crystal & symmetry & theory & result \\
\hline
monoclinic C8H6O5Pb & P2_1/c & r²SCAN+rVV10 & m*_DOS (electrons) 3.6 m_e; 300 K effective density of conduction-band states NC 1.7e+20 cm⁻³; ΔE to next CB 0.00 eV; effective hole mass 17 m_e; hole DOS mass mdh 15 m_e; effective density of states in the valence band at 300 K 1.4e+21 cm⁻³ \\
trigonal Rb2Gd2TeS3 & P3m1 & r²SCAN+rVV10 & magnitude of the spin contribution to the gadolinium magnetic moment in the presence of SOC 6.95 Bohr magnetons \\
cubic Cm2Tc2O7 & Fd-3m & r2SCAN & mean atomic volume 12.8 Å³ per atom \\
tetragonal Y2Pd2Pt4B & I4/mmm & r2SCAN & density of states at the Fermi energy including spin-orbit interaction 0.45 per eV per atom \\
hexagonal PdSe & P6_3/mmc & r2SCAN & Bader partial charge averaged over Pd sites 0.23 e; Bader partial charge averaged over Se sites -0.23 e \\
monoclinic Zr2TeS3 & C2/m & r²SCAN+rVV10 & compression modulus 29 GPa \\
monoclinic K2NaPuF6 & P2_1/c & r2SCAN & net spin moment 0.50 μ_B/atom \\
hexagonal La3NiSn3Ge2 & P-62m & r2SCAN & colour parameter L* 78; a* value 4; yellowness (b*) -1; C* (CIELAB color) 4 \\
orthorhombic IrGe4 & Ccce & r2SCAN & plasma energy 3.84 eV; square root of the mean-square Fermi velocity 6.76 ×10⁵ m/s; ρ0λ product 24.2 ×10⁻¹⁶ Ω m²; smallest intraband plasma frequency 2.61 eV; largest principal value of ωp 4.77 eV; resistivity–mean free path product along the best axis 16.4 ×10⁻¹⁶ Ω m² \\
C26H30N12O8 & P-1 & r²SCAN + SOC & spin splitting of the valence band 0.00 meV; spin-splitting coefficient αVB 0.00 eV Å; spin splitting of the conduction band 0.00 meV; conduction band spin splitting parameter αc 0.00 eV Å \\
MgTi2Pt2CuZn2 & P-4m2 & r2SCAN & mean atomic volume 14.7 Å³ per atom \\
orthorhombic CuInGa & Pmmm & r2SCAN & Cu–Cu nearest-neighbor distance 2.53 Å; Ga–Ga nearest-neighbor distance 2.54 Å; Cu–In nearest-neighbor distance 2.80 Å \\